- Ti(NH3)Cl3* → Ti(NH3)Cl2* + Cl* on N/Ti-terminated TiN(100): harmonic transition-state theory on r²SCAN+rVV10//rev-vdW-DF2 (remark: the same calculation in rev-vdW-DF2 missed its lab check on barriers) log10(k_1/s⁻¹), forward step, T = 200 °C 4.7, log10(k_1/s⁻¹), forward step, T = 300 °C 6.3, log10(k_1/s⁻¹), forward step, T = 400 °C 7.4
- Ru(CH2C(CH)CH2)* → Ru* + CH2C(CH)CH2* on Ru(10-11): harmonic transition-state theory on RPBE//rev-vdW-DF2 (remark: the saddle is mainly another motion than the bond's breaking) log10(k_1/s⁻¹), forward step, T = 200 °C 3.4, log10(k_1/s⁻¹), forward step, T = 300 °C 5.1, log10(k_1/s⁻¹), forward step, T = 400 °C 6.3, base-10 logarithm of the per-site reverse rate constant in s⁻¹ at 300 °C and unit coverages 5.8
- the reaction TaI3* → TaI2* + I* on Al-terminated Al3Ta(110): harmonic transition-state theory on r²SCAN+rVV10//rev-vdW-DF2 (remark: the same calculation in rev-vdW-DF2 missed its lab check on barriers) log10(k_1/s⁻¹), forward step, T = 200 °C 8.5, log10(k_1/s⁻¹), forward step, T = 300 °C 9.2, log10(k_1/s⁻¹), forward step, T = 400 °C 9.6, base-10 logarithm of the per-site reverse rate constant in s⁻¹ at 300 °C and unit coverages 9.1
- reaction Ta((CH3)3CN)(N(CH3)2)3* → Ta(CH3C(CH2)(CH3)N)(N(CH3)2)3* + H* on Si-terminated TaSi2(10-12): harmonic transition-state theory on rev-vdW-DF2 (remark: this method missed its lab check on barriers) log10(k_1/s⁻¹), forward step, T = 200 °C -1.6, log10(k_1/s⁻¹), forward step, T = 300 °C 0.7, log10(k_1/s⁻¹), forward step, T = 400 °C 2.4, base-10 logarithm of the per-site reverse rate constant in s⁻¹ at 300 °C and unit coverages -2.1, log10 of the fraction of gas-phase collisions with the surface that lead to reaction at 300 °C -2.4
- reaction Ir(EtCp)* + H* → Ir* + EtCpH* on Ir(211), EtCpH: 1-ethylcyclopentadiene: harmonic transition-state theory on r²SCAN+rVV10//rev-vdW-DF2 (remark: the same calculation in rev-vdW-DF2 missed its lab check on barriers; the saddle is only one stage's, and another may be higher; DFT didn't follow the whole path) log10 of the site-normalized forward rate constant in s⁻¹ at unit coverages, 200 °C -3.6, log10 of the site-normalized forward rate constant in s⁻¹ at unit coverages, 300 °C -0.6, log10 of the site-normalized forward rate constant in s⁻¹ at unit coverages, 400 °C 1.5, base-10 logarithm of the per-site reverse rate constant in s⁻¹ at 300 °C and unit coverages 4.5
- formation of surface-bound Nb(N(CH3)2)3 and N(CH3)2 fragments from adsorbed Nb(N(CH3)2)4 on the (10-12) face of NbSi2 terminated by Si atoms: harmonic transition-state theory on RPBE//rev-vdW-DF2 log10(k_1/s⁻¹), forward step, T = 200 °C 8.4, log10(k_1/s⁻¹), forward step, T = 300 °C 9.2, log10(k_1/s⁻¹), forward step, T = 400 °C 9.7, base-10 logarithm of the per-site reverse rate constant in s⁻¹ at 300 °C and unit coverages -10.1
- bond scission of adsorbed SiI2CH3 that gives CH3* and SiI2* on Si-terminated MoSi2(112) with the tetragonal crystal structure: harmonic transition-state theory on RPBE//rev-vdW-DF2 (remark: only an estimate, as no saddle converged) log10(k_1/s⁻¹), forward step, T = 200 °C -0.7, log10(k_1/s⁻¹), forward step, T = 300 °C 1.7, log10(k_1/s⁻¹), forward step, T = 400 °C 3.4
- splitting of Si(CH3)(OH)* into co-products SiCH3* and OH* on the (110) face of molybdenum: harmonic transition-state theory on rev-vdW-DF2 (remark: this method missed its lab check on barriers) log10(k_1/s⁻¹), forward step, T = 200 °C 11.0, log10(k_1/s⁻¹), forward step, T = 300 °C 11.4, log10(k_1/s⁻¹), forward step, T = 400 °C 11.6, base-10 logarithm of the per-site reverse rate constant in s⁻¹ at 300 °C and unit coverages 4.6
- elementary step cyclo[C(CH2CH3)(SiCl2)CHCHCHCH]* → cyclo[C(CH2CH3)(SiCl)CHCHCHCH]* + Cl* over Si-terminated IrSi(011) (lattice parameters b < a < c): harmonic transition-state theory on RPBE//rev-vdW-DF2 log10(k_1/s⁻¹), forward step, T = 200 °C 9.7, log10(k_1/s⁻¹), forward step, T = 300 °C 10.2, log10(k_1/s⁻¹), forward step, T = 400 °C 10.6, base-10 logarithm of the per-site reverse rate constant in s⁻¹ at 300 °C and unit coverages 7.7
- reaction 2 NH* → NH2* + N* on Hf/N-terminated HfN(100): harmonic transition-state theory on optB88-vdW//rev-vdW-DF2 (remark: the same calculation in rev-vdW-DF2 missed its lab check on barriers; the program warned about an electronic state; a lower minimum lies just before the saddle) log10 of the site-normalized forward rate constant in s⁻¹ at unit coverages, 200 °C 3.9, log10 of the site-normalized forward rate constant in s⁻¹ at unit coverages, 300 °C 5.3, log10 of the site-normalized forward rate constant in s⁻¹ at unit coverages, 400 °C 6.2
- the reaction CH2CC* + O* → CHCC* + OH* on Ni(111): harmonic transition-state theory on r²SCAN+rVV10//rev-vdW-DF2 (remark: the same calculation in rev-vdW-DF2 missed its lab check on barriers) log10 of the site-normalized forward rate constant in s⁻¹ at unit coverages, 200 °C 1.1, log10 of the site-normalized forward rate constant in s⁻¹ at unit coverages, 300 °C 3.2, log10 of the site-normalized forward rate constant in s⁻¹ at unit coverages, 400 °C 4.7, base-10 logarithm of the per-site reverse rate constant in s⁻¹ at 300 °C and unit coverages 5.3
- WOI3* → WI3* + O* on the Si-terminated tetragonal WSi2(112) surface: harmonic transition-state theory on optB88-vdW//rev-vdW-DF2 (remark: the same calculation in rev-vdW-DF2 missed its lab check on barriers; the surface itself rearranges; the saddle has no imaginary mode on a rigid slab) log10(k_1/s⁻¹), forward step, T = 200 °C 10.2, log10(k_1/s⁻¹), forward step, T = 300 °C 10.6, log10(k_1/s⁻¹), forward step, T = 400 °C 10.9, base-10 logarithm of the per-site reverse rate constant in s⁻¹ at 300 °C and unit coverages 2.6
- the reaction AlH(CH3)2Cl* → AlH(CH3)2* + Cl* on Al/Ni-terminated NiAl(110): harmonic transition-state theory on optB88-vdW//rev-vdW-DF2 (remark: the same calculation in rev-vdW-DF2 missed its lab check on barriers) log10(k_1/s⁻¹), forward step, T = 200 °C 8.5, log10(k_1/s⁻¹), forward step, T = 300 °C 9.2, log10(k_1/s⁻¹), forward step, T = 400 °C 9.8, base-10 logarithm of the per-site reverse rate constant in s⁻¹ at 300 °C and unit coverages 7.2
- dissociation of adsorbed SiCl3I into adsorbed SiCl3 and an adsorbed I atom on Si-terminated MnP-type RhSi(011) (axes b < a < c): harmonic transition-state theory on RPBE//rev-vdW-DF2 (remark: only an estimate, as no saddle converged; the reactant is unbound in this method, so this means little) log10(k_1/s⁻¹), forward step, T = 200 °C 8.2, log10(k_1/s⁻¹), forward step, T = 300 °C 9.0, log10(k_1/s⁻¹), forward step, T = 400 °C 9.6
- the reaction Ta(NH2)Br2* → TaBr2* + NH2* on N-terminated ε-TaN(10-11): harmonic transition-state theory on rev-vdW-DF2 (remark: this method missed its lab check on barriers) log10(k_1/s⁻¹), forward step, T = 200 °C 5.2, log10(k_1/s⁻¹), forward step, T = 300 °C 6.5, log10(k_1/s⁻¹), forward step, T = 400 °C 7.4, base-10 logarithm of the per-site reverse rate constant in s⁻¹ at 300 °C and unit coverages 4.3
- the reaction RhO(acac)* → RhO* + acac* on Rh(111), acac: acetylacetonate: harmonic transition-state theory on RPBE//rev-vdW-DF2 (remark: DFT didn't follow the whole path) log10(k_1/s⁻¹), forward step, T = 200 °C -1.7, log10(k_1/s⁻¹), forward step, T = 300 °C 1.0, log10(k_1/s⁻¹), forward step, T = 400 °C 2.9, base-10 logarithm of the per-site reverse rate constant in s⁻¹ at 300 °C and unit coverages 9.9
- CH2(a) → CH(a) + H(a) on the Si-terminated (110) face of Mo5Si3: harmonic transition-state theory on RPBE//rev-vdW-DF2 log10(k_1/s⁻¹), forward step, T = 200 °C 7.0, log10(k_1/s⁻¹), forward step, T = 300 °C 8.0, log10(k_1/s⁻¹), forward step, T = 400 °C 8.8, base-10 logarithm of the per-site reverse rate constant in s⁻¹ at 300 °C and unit coverages 6.9
- the reaction Al(C2H5)3Cl* + RhCl2* → Al(C2H5)2Cl* + Rh(C2H5)Cl2* on Al/Rh-terminated RhAl(110): harmonic transition-state theory on optB88-vdW//rev-vdW-DF2 (remark: the same calculation in rev-vdW-DF2 missed its lab check on barriers; the saddle is only one stage's, and another may be higher; DFT didn't follow the whole path) log10 of the site-normalized forward rate constant in s⁻¹ at unit coverages, 200 °C 5.7, log10 of the site-normalized forward rate constant in s⁻¹ at unit coverages, 300 °C 7.1, log10 of the site-normalized forward rate constant in s⁻¹ at unit coverages, 400 °C 8.0, base-10 logarithm of the per-site reverse rate constant in s⁻¹ at 300 °C and unit coverages 2.5
- the reaction Al(N(CH3)2)2Cl* → Al(N(CH3)2)Cl* + N(CH3)2* on Al-terminated θ-CuAl2(001): harmonic transition-state theory on RPBE//rev-vdW-DF2 log10(k_1/s⁻¹), forward step, T = 200 °C 9.0, log10(k_1/s⁻¹), forward step, T = 300 °C 9.8, log10(k_1/s⁻¹), forward step, T = 400 °C 10.4, base-10 logarithm of the per-site reverse rate constant in s⁻¹ at 300 °C and unit coverages 9.3, log10 of the fraction of gas-phase collisions with the surface that lead to reaction at 300 °C -0.1
- reaction SiN(C(CH3)(NCH3))(CH3)* → Me-amd* + Si* on Ni/Si-terminated NiSi(111), Me-amd: N,N'-dimethylacetamidinate: harmonic transition-state theory on RPBE//rev-vdW-DF2 (remark: the surface itself rearranges) log10(k_1/s⁻¹), forward step, T = 200 °C 4.8, log10(k_1/s⁻¹), forward step, T = 300 °C 6.2, log10(k_1/s⁻¹), forward step, T = 400 °C 7.1, base-10 logarithm of the per-site reverse rate constant in s⁻¹ at 300 °C and unit coverages 4.8
- HCO* → CO* + H* on Co/Si-terminated CoSi(100): harmonic transition-state theory on rev-vdW-DF2 (remark: this method missed its lab check on barriers; the saddle is mainly another motion than the bond's breaking) log10(k_1/s⁻¹), forward step, T = 200 °C 8.7, log10(k_1/s⁻¹), forward step, T = 300 °C 9.6, log10(k_1/s⁻¹), forward step, T = 400 °C 10.3, base-10 logarithm of the per-site reverse rate constant in s⁻¹ at 300 °C and unit coverages 1.0
- reaction ScCl3* + H* → ScCl2* + HCl* on Al/Sc-terminated Al3Sc(111) precovered with 10.3 H per nm², supercell area of 1.16 nm²: harmonic transition-state theory on RPBE//rev-vdW-DF2 (remark: the barrier may be far too high, as the path may not begin at the reactant's lowest pose; the layer rearranges into a higher form than its reference, and a lower one may exist; the saddle is mainly another motion than the bond's breaking; may be too fast, as any rise to the separated fragments isn't counted) log10 of the site-normalized forward rate constant in s⁻¹ at unit coverages, 200 °C -10.5, log10 of the site-normalized forward rate constant in s⁻¹ at unit coverages, 300 °C -6.0, log10 of the site-normalized forward rate constant in s⁻¹ at unit coverages, 400 °C -2.8
- reaction Ti(cyclo[CCHCHCHCH])(Cp)* → Ti(Cp)* + cyclo[CCHCHCHCH]* on Al-terminated Al3Ti(110): harmonic transition-state theory on r²SCAN+rVV10//rev-vdW-DF2 (remark: the same calculation in rev-vdW-DF2 missed its lab check on barriers) log10(k_1/s⁻¹), forward step, T = 200 °C 7.6, log10(k_1/s⁻¹), forward step, T = 300 °C 8.6, log10(k_1/s⁻¹), forward step, T = 400 °C 9.3, base-10 logarithm of the per-site reverse rate constant in s⁻¹ at 300 °C and unit coverages 10.2
- reaction SiHCl* → SiH* + Cl* on Si-terminated ZrSi2(021) (axes c < a < b): harmonic transition-state theory on RPBE//rev-vdW-DF2 log10(k_1/s⁻¹), forward step, T = 200 °C 6.3, log10(k_1/s⁻¹), forward step, T = 300 °C 7.3, log10(k_1/s⁻¹), forward step, T = 400 °C 8.1, base-10 logarithm of the per-site reverse rate constant in s⁻¹ at 300 °C and unit coverages 2.4